When bis(cyclopentadienyl)ruthenium adsorbed on a full inhibitor layer of butylphosphonic acid (bound by BuPO3H2 + OH* → PC4H10O3* + H2O; 0.7 per nm²) on methylated amorphous SiO2 with 2.8 × 10¹⁴ Si-CH3/cm² and 1.4 × 10¹⁴ OH/cm² (SiOCH model) (1.45 nm² cell) is calculated with r2SCAN+rVV10 (remark: one patch of a glass that a learned potential made; the slab may have a lower form), the shortest distance from the molecule's C to an inhibitor's H is 2.20 Å, the height of the precursor's Ru above the undisturbed layer's top heavy atom is 1.0 Å and the net Bader charge of the adsorbed molecule is 0.03 e.